Calculated properties

HSE06-D3//r2SCAN+rVV10 predicts that WF₆/a-SiO₂ (dried surface, strained exposed Si, 1.4 free OH nm⁻²) (coverage 0.69 per nm², reacted: split into WF5 (on O) and F (on Si), 1 W-F bond opened) (remark: the same calculation in r2SCAN+rVV10 missed its lab check; one small patch, and a learned potential made the glass; the surface is metastable, as it has a lower form; other products may be lower) has a reactive adsorption energy relative to the gas-phase molecule (negative = exothermic) of -3.74 eV.
r2SCAN+rVV10 predicts that hexafluorobutadiene adsorbed on Si(100)-(2×1), with one NH2 and one H on each dimer, and every NH2 on the same side of the row (coverage 0.85 per nm², reacted: C4H4N2F6 (with H4N2 from the surface, on Si)) (remark: not checked against measurements; other products may be lower) has a reactive adsorption energy relative to the gas-phase molecule (negative = exothermic) of -1.34 eV.